Computed values

PBEsol run on SrLaZn2Sb2 [P-3m1] finished: intrinsic resistivity at 300 K = 59.5 μΩ cm